DFT results

the aqueous complexation reaction [Fe(H₂O)₆]3+ + C₂H₃N = [Fe(C₂H₃N)(H₂O)₅]3+ + H₂O (ligand, in any protonation state: acetonitrile) was studied in LC-ωPBE-D3(BJ)/SMD//B3LYP-D4 with no outer waters (remark: the same calculation in ωB97M-V/SMD missed its lab check; the method's mean absolute error on like measurements is 8.8 log units), where its log10 of the binding constant at 25 °C equals -0.8. O bound to the Co vacancy in AlCo (Pm3̄m) (1 Co and 4 Al around the oxygen atom) was studied in r2SCAN meta-GGA (remark: run without spin, though r2SCAN would give the crystal moments; rough, from a coarse k-mesh), where its relaxation volume equals 2.1 Å³. Within r²SCAN+rVV10, the band of the symmetric P-H stretch of PH2 bonded to Ge (one mode per cell) at the reacting site after the step PH3(g) → PH2* + H* (at two bonded surface atoms (bare Ge and bare Ge)) on Ge(110) covered with hydrogen except at the reacting site (slab model with a cell area of 1.4 nm²) (remark: the product may have lower forms) is found to have a mean length of the stretching bonds of 1.421 Å and a Cartesian force constant between the bond's two atoms (along the bond) of 19.7 eV/Å². the gas-phase dissociative electron attachment e⁻ + ZnH(OSiMe3) → Zn(OSiMe3)⁻ + H was studied in PBE0-D3(BJ)//ωB97X-D3(BJ) (remark: not checked against measurements), where its thermochemical threshold energy at 0 K equals 1.49 eV. Within PBE0-D3(BJ)//ωB97X-D3(BJ), the gas-phase dissociative electron attachment e⁻ + Zr(NMe2)2(OH)2 → Zr(NMe2)(OH)2 + NMe2⁻ (remark: not checked against measurements) is found to have a thermochemical threshold energy at 0 K of 3.13 eV. Mg and Si co-doped wurtzite AlN (25% and 25% of cation sites, respectively) (relaxed lattice parameters and positions (zero stress), one Al₂₄Mg₁₂Si₁₂N₄₈ SQS, no configurational averaging) was studied in r²SCAN+rVV10, where its mean Born effective charge of N (perpendicular to c) equals -2.51 e and its mean Born effective charge of N (along c) equals -2.64 e. Cu₃AsS₄ (P4̄3m) (cell and coordinates from the r²SCAN meta-GGA) was studied in HSE06 hybrid DFT, where its product ρλ of resistivity and mean free path (constant mean free path) equals 109 ×10⁻¹⁶ Ω m². The reaction Si-H* + SiH4 → Si-SiH3* + H2 (ligand exchange on a hydrogen-ended surface) on H-saturated Si(100)-2×1 (two H per dimer, one on each Si) (computational cell spanning 1.18 nm^2) was studied in transition-state theory on HSE06-D3(BJ)//r²SCAN+rVV10 (remark: not checked against measurements), where its log10 of the rate constant of crossing the barrier in s⁻¹ (from the adsorbed state, 300 °C) equals -9.5 and its log10 of the rate constant of crossing the barrier in s⁻¹ (from the adsorbed state, 400 °C) equals -6.4. NH/Ti₅Si₃(0001) with mixed Si/Ti termination was studied in rev-vdW-DF2 (remark: this method missed its lab check; the program warned about an electronic state), where its formation energy (against NH3(g) and H2(g)) equals -2.04 eV. Ge_3≡Ge• + F near the HfO₂/Ge(001) interface (d = 0.6 Å into Ge, interface 2: lower Ge(001)/HfO₂) was studied in r2SCAN meta-GGA (remark: one site in one model; the site was built around H, so may be tight; a lower structure may be missing; the passivant also bonds to other atoms; not checked against measurements), where its binding energy (positive if bound) relative to a free F atom (charge 0 before and after) equals 5.03 eV, its binding energy (positive if bound) relative to a free F atom (Fermi level at the VBM of Ge) equals 4.79 eV, its binding energy (positive if bound) relative to a free F atom (Fermi level at mid-gap of Ge) equals 4.66 eV and its binding energy (positive if bound) relative to a free F atom (Fermi level at the CBM of Ge) equals 4.53 eV. Within r²SCAN on HSE06 geometries, a vacancy of In in bixbyite In2O3 (Ia-3) (charge +2, spin 3/2, on the In site with 6 O at a mean 2.19 Å, about C2 symmetry, nucleus: O with 3 In at 2.17 to 2.27 Å, with the most spin, mean of 2 alike) (remark: a lower, rearranged state exists; the state is in doubt; the ground state is unsure; in a test radical the isotropic part was over 25% off the all-electron value) is found to have an isotropic ¹⁷O hyperfine coupling a of -30.3 MHz and an axial ¹⁷O hyperfine coupling b (A∥ = a + 2b) of -38.7 MHz. A Cu interstitial (Cuᵢ) in cubic Sc₂O₃ (Ia3̄) was studied in r²SCAN with HSE06 band edges (remark: a lower state may be missing; such peaks were too low in GaN), where its emission peak if radiative (electron capture at charge +2) equals 2.85 eV.